Computed values

## In3WTe2 (I4/mmm)
hybrid DFT (HSE06) results
computed band gap E$_g$: 0.00 eV